Simulation summary

Task: estimate the r²SCAN result for an O vacancy holding one H in amorphous In-Ga oxide (In:Ga = 1:5) (Ga–H–Ga bridge in charge state 0, bonds of 1.54 and 2.02 Å, min. H···O separation 2.32 Å) (remark: a learned potential made the glass).
Answer: Bader charge of H -0.40 e